Relaxed structures from a DFT study of the etch step (*Ge)2(*GeF)GeF + Br2(g) → (*Ge)2GeBrF + *GeBrF (Br2 breaking the Ge-Ge dimer bond) on Ge(100)-(2×1), with one F on each dimer atom

They can include metastable forms, forms that only their symmetry keeps from distorting, and reference structures, such as a clean host or a free molecule. Many lattices were held, and may come from another functional. Learned potentials proposed many of the starting structures, and made any amorphous part.

A slab (2 Br, 8 F, 56 Ge and 16 H atoms), relaxed in r2SCAN+rVV10 with the first 32 atoms held:
82
Lattice="11.3135 0 0 0 11.3135 0 0 0 27.5" pbc="T T F"
H 3.677 0.849 6.007
H 9.331 0.846 6
H 4.808 1.98 6.007
H 10.467 1.982 6
H 0.846 3.674 6
H 6.505 3.677 6.007
H 1.982 4.811 6
H 7.637 4.808 6.007
H 3.674 6.503 6
H 9.334 6.505 6.007
H 4.811 7.639 6
H 10.465 7.637 6.007
H 0.849 9.334 6.007
H 6.503 9.331 6
H 1.98 10.465 6.007
H 7.639 10.467 6
Ge 2.828 0 6.937
Ge 8.485 0 6.937
Ge 0 2.828 6.937
Ge 5.657 2.828 6.937
Ge 2.828 5.657 6.937
Ge 8.485 5.657 6.937
Ge 0 8.485 6.937
Ge 5.657 8.485 6.937
Ge 1.414 1.414 8.352
Ge 7.071 1.414 8.352
Ge 4.243 4.243 8.352
Ge 9.899 4.243 8.352
Ge 1.414 7.071 8.352
Ge 7.071 7.071 8.352
Ge 4.243 9.899 8.352
Ge 9.899 9.899 8.352
Ge 11.286 0.022 9.761
Ge 2.813 2.849 9.769
Ge 8.499 2.81 9.769
Ge 0.026 5.636 9.76
Ge 5.64 5.666 9.765
Ge 2.844 8.463 9.766
Ge 8.468 8.508 9.765
Ge 5.673 11.306 9.764
Ge 4.25 1.428 11.123
Ge 7.062 4.229 11.125
Ge 9.91 7.071 11.094
Ge 1.401 9.899 11.095
Ge 4.24 7.056 11.246
Ge 7.073 9.917 11.244
Ge 9.896 1.418 11.256
Ge 1.413 4.241 11.256
Ge 2.808 0.008 12.464
Ge 8.506 5.65 12.463
Ge 0 8.484 12.491
Ge 5.654 2.829 12.55
Ge 8.479 0.021 12.725
Ge 11.312 2.829 12.719
Ge 2.832 5.641 12.724
Ge 5.658 8.488 12.666
Ge 1.482 1.359 14.036
Ge 9.832 4.303 14.04
Ge 7.147 7.027 13.958
Ge 1.363 7.123 14.035
Ge 4.172 9.95 13.964
Ge 9.953 9.851 14.028
Ge 7.022 1.482 14.111
Ge 4.287 4.182 14.105
Ge 8.997 7.966 15.25
Ge 5.144 0.429 15.288
Ge 3.36 2.26 15.337
Ge 7.948 3.41 15.338
Ge 6.159 5.242 15.278
Ge 10.785 6.187 15.266
Ge 2.318 9.012 15.252
Ge 0.529 10.787 15.261
F 5.673 6.176 16.689
F 5.592 10.855 16.734
F 2.796 2.687 16.927
F 8.507 2.974 16.927
F 11.214 5.75 16.897
F 8.542 8.383 16.877
F 2.764 8.6 16.883
F 0.104 11.214 16.896
Br 5.578 4.017 18.393
Br 5.69 1.74 18.531

A slab (2 Br, 8 F, 56 Ge and 16 H atoms), relaxed in r2SCAN+rVV10 with the first 32 atoms held:
82
Lattice="11.3135 0 0 0 11.3135 0 0 0 27.5" pbc="T T F"
H 3.677 0.849 6.007
H 9.331 0.846 6
H 4.808 1.98 6.007
H 10.467 1.982 6
H 0.846 3.674 6
H 6.505 3.677 6.007
H 1.982 4.811 6
H 7.637 4.808 6.007
H 3.674 6.503 6
H 9.334 6.505 6.007
H 4.811 7.639 6
H 10.465 7.637 6.007
H 0.849 9.334 6.007
H 6.503 9.331 6
H 1.98 10.465 6.007
H 7.639 10.467 6
Ge 2.828 0 6.937
Ge 8.485 0 6.937
Ge 0 2.828 6.937
Ge 5.657 2.828 6.937
Ge 2.828 5.657 6.937
Ge 8.485 5.657 6.937
Ge 0 8.485 6.937
Ge 5.657 8.485 6.937
Ge 1.414 1.414 8.352
Ge 7.071 1.414 8.352
Ge 4.243 4.243 8.352
Ge 9.899 4.243 8.352
Ge 1.414 7.071 8.352
Ge 7.071 7.071 8.352
Ge 4.243 9.899 8.352
Ge 9.899 9.899 8.352
Ge 11.3 0.013 9.767
Ge 2.825 2.841 9.756
Ge 8.51 2.805 9.768
Ge 0.006 5.644 9.765
Ge 5.629 5.686 9.767
Ge 2.845 8.468 9.778
Ge 8.473 8.487 9.756
Ge 5.67 11.307 9.764
Ge 4.254 1.435 11.136
Ge 7.07 4.247 11.099
Ge 9.882 7.063 11.138
Ge 1.413 9.903 11.129
Ge 1.429 4.245 11.207
Ge 7.069 9.884 11.205
Ge 9.907 1.408 11.255
Ge 4.244 7.072 11.271
Ge 2.833 0.021 12.507
Ge 5.687 2.865 12.529
Ge 8.453 5.629 12.529
Ge 11.292 8.487 12.51
Ge 0.045 2.839 12.668
Ge 2.805 5.642 12.696
Ge 5.674 8.509 12.697
Ge 8.476 11.269 12.666
Ge 6.997 1.402 13.988
Ge 9.912 4.32 13.992
Ge 1.357 7.132 14.025
Ge 4.182 9.955 14.028
Ge 1.459 1.364 14.052
Ge 4.26 4.158 14.053
Ge 7.154 7.052 14.051
Ge 9.948 9.857 14.057
F 4.19 7.116 15.029
Ge 8.606 2.712 15.246
Ge 5.131 0.501 15.292
Ge 3.347 2.28 15.313
Ge 10.81 6.186 15.294
Ge 9.026 7.971 15.315
Ge 2.296 9.017 15.256
Ge 0.523 10.793 15.291
Ge 5.443 5.869 15.357
F 9.838 1.484 15.59
F 5.632 0.077 16.905
F 2.945 2.758 16.939
F 11.245 5.69 16.905
F 8.538 8.382 16.936
F 2.682 8.645 16.912
F 0.214 11.119 16.97
Br 7.871 3.448 17.277
Br 5.371 5.953 17.628

A slab (2 Br, 8 F, 56 Ge and 16 H atoms), relaxed in r2SCAN+rVV10 with the first 32 atoms held:
82
Lattice="11.3135 0 0 0 11.3135 0 0 0 27.5" pbc="T T F"
H 3.677 0.849 6.007
H 9.331 0.846 6
H 4.808 1.98 6.007
H 10.467 1.982 6
H 0.846 3.674 6
H 6.505 3.677 6.007
H 1.982 4.811 6
H 7.637 4.808 6.007
H 3.674 6.503 6
H 9.334 6.505 6.007
H 4.811 7.639 6
H 10.465 7.637 6.007
H 0.849 9.334 6.007
H 6.503 9.331 6
H 1.98 10.465 6.007
H 7.639 10.467 6
Ge 2.828 0 6.937
Ge 8.485 0 6.937
Ge 0 2.828 6.937
Ge 5.657 2.828 6.937
Ge 2.828 5.657 6.937
Ge 8.485 5.657 6.937
Ge 0 8.485 6.937
Ge 5.657 8.485 6.937
Ge 1.414 1.414 8.352
Ge 7.071 1.414 8.352
Ge 4.243 4.243 8.352
Ge 9.899 4.243 8.352
Ge 1.414 7.071 8.352
Ge 7.071 7.071 8.352
Ge 4.243 9.899 8.352
Ge 9.899 9.899 8.352
Ge 11.291 0.019 9.761
Ge 2.815 2.845 9.767
Ge 8.5 2.812 9.766
Ge 0.02 5.638 9.761
Ge 5.637 5.672 9.764
Ge 2.846 8.466 9.765
Ge 8.468 8.505 9.763
Ge 5.676 11.297 9.763
Ge 4.252 1.418 11.118
Ge 7.066 4.239 11.116
Ge 9.901 7.073 11.102
Ge 1.411 9.901 11.102
Ge 9.897 1.416 11.247
Ge 1.416 4.242 11.246
Ge 4.243 7.066 11.248
Ge 7.072 9.903 11.246
Ge 2.822 0.004 12.481
Ge 5.666 2.824 12.522
Ge 8.487 5.663 12.48
Ge 0.003 8.483 12.488
Ge 8.482 0.005 12.708
Ge 0.002 2.829 12.697
Ge 2.832 5.65 12.707
Ge 5.66 8.484 12.694
Ge 1.474 1.365 14.028
Ge 9.843 4.3 14.013
Ge 7.13 7.019 14.022
Ge 1.363 7.122 14.031
Ge 9.955 9.846 14.023
Ge 4.181 9.952 14.008
Ge 7.032 1.47 14.077
Ge 4.298 4.186 14.055
Ge 5.121 0.506 15.264
Ge 3.338 2.311 15.301
Ge 7.984 3.371 15.299
Ge 6.185 5.147 15.276
Ge 10.791 6.174 15.262
Ge 9.012 7.963 15.261
Ge 2.305 9.012 15.259
Ge 0.522 10.795 15.26
F 2.788 2.767 16.885
F 8.58 3.011 16.892
F 5.73 5.669 16.871
F 11.228 5.738 16.889
F 8.569 8.412 16.884
F 2.758 8.587 16.886
F 0.086 11.223 16.89
F 5.55 11.209 16.855
Br 5.795 2.093 18.387
Br 5.977 3.988 19.659

A slab (2 Br, 8 F, 56 Ge and 16 H atoms), relaxed in r2SCAN+rVV10 with the first 32 atoms held:
82
Lattice="11.3135 0 0 0 11.3135 0 0 0 27.5" pbc="T T F"
H 3.677 0.849 6.007
H 9.331 0.846 6
H 4.808 1.98 6.007
H 10.467 1.982 6
H 0.846 3.674 6
H 6.505 3.677 6.007
H 1.982 4.811 6
H 7.637 4.808 6.007
H 3.674 6.503 6
H 9.334 6.505 6.007
H 4.811 7.639 6
H 10.465 7.637 6.007
H 0.849 9.334 6.007
H 6.503 9.331 6
H 1.98 10.465 6.007
H 7.639 10.467 6
Ge 2.828 0 6.937
Ge 8.485 0 6.937
Ge 0 2.828 6.937
Ge 5.657 2.828 6.937
Ge 2.828 5.657 6.937
Ge 8.485 5.657 6.937
Ge 0 8.485 6.937
Ge 5.657 8.485 6.937
Ge 1.414 1.414 8.352
Ge 7.071 1.414 8.352
Ge 4.243 4.243 8.352
Ge 9.899 4.243 8.352
Ge 1.414 7.071 8.352
Ge 7.071 7.071 8.352
Ge 4.243 9.899 8.352
Ge 9.899 9.899 8.352
Ge 11.301 0.013 9.766
Ge 2.824 2.844 9.755
Ge 8.51 2.804 9.768
Ge 0.006 5.644 9.764
Ge 5.629 5.685 9.766
Ge 2.845 8.468 9.777
Ge 8.472 8.488 9.754
Ge 5.669 11.309 9.763
Ge 4.252 1.437 11.134
Ge 7.068 4.246 11.098
Ge 9.881 7.064 11.135
Ge 1.414 9.903 11.129
Ge 1.432 4.247 11.206
Ge 7.069 9.883 11.204
Ge 9.908 1.407 11.255
Ge 4.243 7.071 11.27
Ge 2.834 0.022 12.506
Ge 5.685 2.864 12.527
Ge 8.452 5.63 12.525
Ge 11.292 8.487 12.507
Ge 0.05 2.838 12.662
Ge 2.809 5.639 12.699
Ge 5.675 8.508 12.695
Ge 8.477 11.265 12.664
Ge 6.999 1.4 13.982
Ge 9.918 4.32 13.979
Ge 1.356 7.131 14.023
Ge 4.187 9.958 14.026
Ge 1.461 1.364 14.051
Ge 4.263 4.157 14.056
Ge 7.156 7.053 14.051
Ge 9.948 9.855 14.057
F 4.194 7.116 15.001
Ge 8.603 2.718 15.231
Ge 5.136 0.503 15.294
Ge 3.347 2.281 15.315
Ge 10.81 6.182 15.291
Ge 9.029 7.967 15.315
Ge 2.298 9.017 15.252
Ge 0.524 10.793 15.289
Ge 5.444 5.873 15.363
F 9.826 1.498 15.628
F 5.636 0.068 16.904
F 2.938 2.759 16.939
F 11.246 5.679 16.901
F 8.543 8.379 16.936
F 2.684 8.637 16.906
F 0.215 11.117 16.968
Br 7.818 3.511 17.223
Br 5.328 5.99 17.632

A slab (2 Br, 8 F, 56 Ge and 16 H atoms), relaxed in r2SCAN+rVV10 with the first 32 atoms held:
82
Lattice="11.3135 0 0 0 11.3135 0 0 0 27.5" pbc="T T F"
H 3.677 0.849 6.007
H 9.331 0.846 6
H 4.808 1.98 6.007
H 10.467 1.982 6
H 0.846 3.674 6
H 6.505 3.677 6.007
H 1.982 4.811 6
H 7.637 4.808 6.007
H 3.674 6.503 6
H 9.334 6.505 6.007
H 4.811 7.639 6
H 10.465 7.637 6.007
H 0.849 9.334 6.007
H 6.503 9.331 6
H 1.98 10.465 6.007
H 7.639 10.467 6
Ge 2.828 0 6.937
Ge 8.485 0 6.937
Ge 0 2.828 6.937
Ge 5.657 2.828 6.937
Ge 2.828 5.657 6.937
Ge 8.485 5.657 6.937
Ge 0 8.485 6.937
Ge 5.657 8.485 6.937
Ge 1.414 1.414 8.352
Ge 7.071 1.414 8.352
Ge 4.243 4.243 8.352
Ge 9.899 4.243 8.352
Ge 1.414 7.071 8.352
Ge 7.071 7.071 8.352
Ge 4.243 9.899 8.352
Ge 9.899 9.899 8.352
Ge 11.292 0.019 9.761
Ge 2.812 2.847 9.764
Ge 8.5 2.812 9.764
Ge 0.021 5.639 9.761
Ge 5.638 5.675 9.763
Ge 2.845 8.466 9.764
Ge 8.469 8.504 9.764
Ge 5.676 11.297 9.763
Ge 4.248 1.419 11.111
Ge 7.068 4.243 11.113
Ge 9.902 7.07 11.106
Ge 1.41 9.898 11.104
Ge 9.895 1.415 11.246
Ge 1.414 4.242 11.248
Ge 4.243 7.069 11.248
Ge 7.07 9.9 11.246
Ge 5.657 2.832 12.508
Ge 8.489 5.659 12.487
Ge -0.001 8.485 12.493
Ge 2.828 11.311 12.477
Ge 8.479 0.005 12.704
Ge 11.31 2.83 12.697
Ge 2.831 5.655 12.706
Ge 5.658 8.485 12.699
Ge 1.468 1.356 14.011
Ge 7.014 1.47 14.048
Ge 9.842 4.297 14.027
Ge 7.128 7.015 14.024
Ge 1.363 7.125 14.032
Ge 9.951 9.849 14.029
Ge 4.19 9.96 14.017
Ge 4.303 4.196 14.054
Ge 5.14 0.504 15.292
Ge 3.344 2.299 15.258
Ge 7.968 3.353 15.283
Ge 6.185 5.152 15.296
Ge 10.793 6.177 15.265
Ge 9.009 7.964 15.266
Ge 2.313 9.011 15.26
Ge 0.526 10.793 15.257
F 2.783 2.789 16.847
F 8.484 2.885 16.875
F 5.756 5.723 16.88
F 11.236 5.73 16.888
F 8.579 8.399 16.894
F 2.758 8.585 16.888
F 0.094 11.247 16.881
F 5.618 11.229 16.856
Br 5.027 2.787 18.419
Br 6.903 2.524 19.706

A slab (2 Br, 8 F, 56 Ge and 16 H atoms), relaxed in r2SCAN+rVV10 with the first 32 atoms held:
82
Lattice="11.3135 0 0 0 11.3135 0 0 0 27.5" pbc="T T F"
H 3.677 0.849 6.007
H 9.331 0.846 6
H 4.808 1.98 6.007
H 10.467 1.982 6
H 0.846 3.674 6
H 6.505 3.677 6.007
H 1.982 4.811 6
H 7.637 4.808 6.007
H 3.674 6.503 6
H 9.334 6.505 6.007
H 4.811 7.639 6
H 10.465 7.637 6.007
H 0.849 9.334 6.007
H 6.503 9.331 6
H 1.98 10.465 6.007
H 7.639 10.467 6
Ge 2.828 0 6.937
Ge 8.485 0 6.937
Ge 0 2.828 6.937
Ge 5.657 2.828 6.937
Ge 2.828 5.657 6.937
Ge 8.485 5.657 6.937
Ge 0 8.485 6.937
Ge 5.657 8.485 6.937
Ge 1.414 1.414 8.352
Ge 7.071 1.414 8.352
Ge 4.243 4.243 8.352
Ge 9.899 4.243 8.352
Ge 1.414 7.071 8.352
Ge 7.071 7.071 8.352
Ge 4.243 9.899 8.352
Ge 9.899 9.899 8.352
Ge 11.294 0.019 9.761
Ge 2.812 2.847 9.765
Ge 8.502 2.811 9.763
Ge 0.02 5.638 9.762
Ge 5.638 5.676 9.761
Ge 2.846 8.467 9.763
Ge 8.469 8.504 9.763
Ge 5.676 11.296 9.763
Ge 4.246 1.415 11.109
Ge 7.068 4.243 11.107
Ge 9.902 7.072 11.106
Ge 1.412 9.898 11.106
Ge 9.898 1.415 11.245
Ge 1.415 4.244 11.249
Ge 4.246 7.073 11.245
Ge 7.073 9.901 11.248
Ge 2.827 -0.001 12.483
Ge 5.657 2.831 12.497
Ge 8.487 5.658 12.484
Ge 0 8.486 12.492
Ge 8.483 0.006 12.704
Ge -0.001 2.827 12.697
Ge 2.835 5.66 12.701
Ge 5.659 8.488 12.701
Ge 1.472 1.362 14.021
Ge 7.018 1.475 14.039
Ge 4.298 4.19 14.039
Ge 9.841 4.295 14.021
Ge 7.135 7.021 14.024
Ge 1.367 7.128 14.03
Ge 9.956 9.852 14.03
Ge 4.19 9.958 14.025
Ge 5.132 0.527 15.27
Ge 3.34 2.31 15.275
Ge 7.983 3.341 15.293
Ge 6.191 5.138 15.263
Ge 10.799 6.171 15.259
Ge 9.02 7.962 15.263
Ge 2.311 9.011 15.268
Ge 0.527 10.798 15.266
F 5.584 0.045 16.879
F 2.802 2.748 16.87
F 8.568 2.843 16.852
F 5.688 5.678 16.854
F 11.236 5.728 16.884
F 8.582 8.384 16.892
F 2.761 8.563 16.889
F 0.078 11.24 16.887
Br 5.718 3.44 18.442
Br 6.07 1.59 19.741

A slab (2 Br, 8 F, 56 Ge and 16 H atoms), relaxed in r2SCAN+rVV10 with the first 32 atoms held:
82
Lattice="11.3135 0 0 0 11.3135 0 0 0 27.5" pbc="T T F"
H 3.677 0.849 6.007
H 9.331 0.846 6
H 4.808 1.98 6.007
H 10.467 1.982 6
H 0.846 3.674 6
H 6.505 3.677 6.007
H 1.982 4.811 6
H 7.637 4.808 6.007
H 3.674 6.503 6
H 9.334 6.505 6.007
H 4.811 7.639 6
H 10.465 7.637 6.007
H 0.849 9.334 6.007
H 6.503 9.331 6
H 1.98 10.465 6.007
H 7.639 10.467 6
Ge 2.828 0 6.937
Ge 8.485 0 6.937
Ge 0 2.828 6.937
Ge 5.657 2.828 6.937
Ge 2.828 5.657 6.937
Ge 8.485 5.657 6.937
Ge 0 8.485 6.937
Ge 5.657 8.485 6.937
Ge 1.414 1.414 8.352
Ge 7.071 1.414 8.352
Ge 4.243 4.243 8.352
Ge 9.899 4.243 8.352
Ge 1.414 7.071 8.352
Ge 7.071 7.071 8.352
Ge 4.243 9.899 8.352
Ge 9.899 9.899 8.352
Ge 11.297 0.017 9.766
Ge 2.822 2.845 9.755
Ge 8.508 2.805 9.766
Ge 0.004 5.645 9.763
Ge 5.627 5.687 9.764
Ge 2.844 8.469 9.774
Ge 8.471 8.489 9.755
Ge 5.668 11.31 9.763
Ge 4.251 1.435 11.135
Ge 7.067 4.247 11.094
Ge 9.879 7.061 11.136
Ge 1.41 9.903 11.124
Ge 1.425 4.246 11.207
Ge 7.068 9.888 11.204
Ge 9.904 1.41 11.255
Ge 4.241 7.072 11.266
Ge 2.829 0.02 12.504
Ge 5.685 2.866 12.523
Ge 8.449 5.626 12.525
Ge 11.294 8.485 12.504
Ge 0.041 2.84 12.669
Ge 2.807 5.641 12.692
Ge 5.672 8.509 12.69
Ge 8.473 11.272 12.667
Ge 1.459 1.363 14.05
Ge 6.994 1.409 13.989
Ge 4.261 4.158 14.047
Ge 9.902 4.315 13.994
Ge 1.36 7.132 14.021
Ge 7.158 7.057 14.043
Ge 9.951 9.857 14.049
Ge 4.182 9.954 14.021
F 4.198 7.119 15.052
Ge 5.13 0.5 15.287
Ge 3.345 2.281 15.309
Ge 8.606 2.703 15.265
Ge 5.451 5.869 15.345
Ge 10.814 6.181 15.284
Ge 9.034 7.969 15.306
Ge 2.298 9.015 15.257
Ge 0.525 10.79 15.287
F 9.845 1.458 15.534
F 5.641 0.065 16.894
F 2.937 2.765 16.931
F 11.249 5.677 16.893
F 8.552 8.377 16.929
F 2.681 8.632 16.911
F 0.209 11.118 16.964
Br 7.957 3.358 17.347
Br 5.419 5.901 17.616

A slab (2 Br, 8 F, 56 Ge and 16 H atoms), relaxed in r2SCAN+rVV10 with the first 32 atoms held:
82
Lattice="11.3135 0 0 0 11.3135 0 0 0 27.5" pbc="T T F"
H 3.677 0.849 6.007
H 9.331 0.846 6
H 4.808 1.98 6.007
H 10.467 1.982 6
H 0.846 3.674 6
H 6.505 3.677 6.007
H 1.982 4.811 6
H 7.637 4.808 6.007
H 3.674 6.503 6
H 9.334 6.505 6.007
H 4.811 7.639 6
H 10.465 7.637 6.007
H 0.849 9.334 6.007
H 6.503 9.331 6
H 1.98 10.465 6.007
H 7.639 10.467 6
Ge 2.828 0 6.937
Ge 8.485 0 6.937
Ge 0 2.828 6.937
Ge 5.657 2.828 6.937
Ge 2.828 5.657 6.937
Ge 8.485 5.657 6.937
Ge 0 8.485 6.937
Ge 5.657 8.485 6.937
Ge 1.414 1.414 8.352
Ge 7.071 1.414 8.352
Ge 4.243 4.243 8.352
Ge 9.899 4.243 8.352
Ge 1.414 7.071 8.352
Ge 7.071 7.071 8.352
Ge 4.243 9.899 8.352
Ge 9.899 9.899 8.352
Ge 11.296 0.018 9.772
Ge 2.822 2.844 9.765
Ge 8.514 2.8 9.764
Ge 0.005 5.643 9.753
Ge 5.632 5.682 9.764
Ge 2.843 8.471 9.768
Ge 8.471 8.492 9.765
Ge 5.671 11.308 9.754
Ge 4.263 1.424 11.131
Ge 7.073 4.241 11.092
Ge 9.889 7.051 11.132
Ge 1.415 9.898 11.125
Ge 1.405 4.245 11.207
Ge 7.071 9.909 11.208
Ge 9.901 1.412 11.266
Ge 4.24 7.077 11.257
Ge 2.851 0.001 12.501
Ge 5.694 2.856 12.519
Ge 8.458 5.62 12.52
Ge 11.31 8.464 12.503
Ge 0.03 2.842 12.686
Ge 2.791 5.648 12.671
Ge 5.67 8.524 12.673
Ge 8.473 11.284 12.689
Ge 1.475 1.354 14.022
Ge 6.989 1.426 14.033
Ge 4.24 4.162 13.989
Ge 9.89 4.325 14.03
Ge 1.372 7.125 14.045
Ge 7.152 7.072 13.993
Ge 9.961 9.841 14.026
Ge 4.191 9.943 14.047
F 9.94 1.372 15.087
Ge 5.117 0.513 15.303
Ge 3.336 2.3 15.29
Ge 8.685 2.631 15.329
Ge 5.515 5.795 15.257
Ge 10.806 6.194 15.302
Ge 9.018 7.975 15.29
Ge 2.304 9.012 15.282
Ge 0.531 10.787 15.254
F 4.267 7.045 15.462
F 5.602 0.098 16.924
F 2.903 2.8 16.9
F 11.218 5.705 16.921
F 8.518 8.404 16.902
F 0.157 11.167 16.911
F 2.632 8.684 16.957
Br 6.081 5.217 17.384
Br 8.653 2.67 17.6

A slab (2 Br, 8 F, 56 Ge and 16 H atoms), relaxed in r2SCAN+rVV10 with the first 32 atoms held:
82
Lattice="11.3135 0 0 0 11.3135 0 0 0 27.5" pbc="T T F"
H 3.677 0.848 6.007
H 9.331 0.846 6
H 4.808 1.98 6.007
H 10.467 1.982 6
H 0.846 3.674 6
H 6.505 3.677 6.007
H 1.982 4.811 6
H 7.637 4.808 6.007
H 3.674 6.503 6
H 9.334 6.505 6.007
H 4.811 7.639 6
H 10.465 7.637 6.007
H 0.848 9.334 6.007
H 6.503 9.331 6
H 1.98 10.465 6.007
H 7.639 10.467 6
Ge 2.828 0 6.937
Ge 8.485 0 6.937
Ge 0 2.828 6.937
Ge 5.657 2.828 6.937
Ge 2.828 5.657 6.937
Ge 8.485 5.657 6.937
Ge 0 8.485 6.937
Ge 5.657 8.485 6.937
Ge 1.414 1.414 8.352
Ge 7.071 1.414 8.352
Ge 4.243 4.243 8.352
Ge 9.899 4.243 8.352
Ge 1.414 7.071 8.352
Ge 7.071 7.071 8.352
Ge 4.243 9.899 8.352
Ge 9.899 9.899 8.352
Ge 11.298 0.016 9.772
Ge 2.822 2.844 9.763
Ge 8.512 2.801 9.767
Ge 0.005 5.644 9.76
Ge 5.632 5.683 9.766
Ge 2.846 8.467 9.773
Ge 8.469 8.492 9.763
Ge 5.67 11.309 9.76
Ge 4.255 1.427 11.137
Ge 7.071 4.242 11.098
Ge 9.884 7.058 11.136
Ge 1.414 9.897 11.128
Ge 1.412 4.243 11.21
Ge 7.068 9.898 11.212
Ge 9.903 1.41 11.264
Ge 4.241 7.072 11.266
Ge 2.839 0.01 12.508
Ge 5.688 2.859 12.526
Ge 8.457 5.623 12.526
Ge 11.304 8.471 12.508
Ge 0.034 2.838 12.686
Ge 2.796 5.643 12.685
Ge 5.67 8.515 12.688
Ge 8.475 11.278 12.684
Ge 1.467 1.356 14.044
Ge 6.993 1.419 14.016
Ge 4.25 4.161 14.021
Ge 9.896 4.321 14.021
Ge 1.366 7.124 14.042
Ge 7.156 7.062 14.021
Ge 9.96 9.848 14.04
Ge 4.187 9.95 14.04
Ge 5.126 0.509 15.301
F 9.917 1.392 15.266
Ge 3.343 2.292 15.304
Ge 8.656 2.655 15.305
Ge 5.489 5.827 15.309
Ge 10.807 6.189 15.305
F 4.228 7.091 15.262
Ge 9.025 7.974 15.302
Ge 2.305 9.009 15.275
Ge 0.531 10.783 15.279
F 5.615 0.084 16.918
F 2.923 2.778 16.923
F 11.229 5.699 16.922
F 8.535 8.396 16.92
F 2.653 8.66 16.943
F 0.182 11.134 16.946
Br 8.361 2.935 17.539
Br 5.771 5.546 17.545
